Within TASK, oxygen-vacancy–nitrogen complex near the amorphous SiO2/amorphous InGaZnO4 interface (model no. 2) (1.3 Å into the amorphous InGaZnO4 from interface 2) (remark: one site in one model; the glass itself may hold the carrier; the defect moves or rebonds away from this site; includes a wider rearrangement of the stack; an unsure charge correction; the same calculation in HSE06 missed its lab check) is found to have a transition level above valence band of amorphous InGaZnO4 (+5/+2) of 0.75 eV.
Within r2SCAN, N on O's site near the interface of amorphous Al2O3 on amorphous InGaZnO4 (2.7 Å into the amorphous InGaZnO4 from interface 2) (remark: one site in one model; the glass itself may hold the carrier; the defect moves or rebonds away from this site; includes a wider rearrangement of the stack; an unsure charge correction; the same calculation in HSE06 missed its lab check) is found to have a transition level above valence band of amorphous InGaZnO4 (+4/-1) of 1.15 eV.